Calculated properties

Cr₃CN (space group Cmcm, #63) | DFT (r2SCAN) | volume 10 Å³/atom
Ni₃Be₄ (space group R3̄, #148) | DFT (r2SCAN) | volume 9 Å³/atom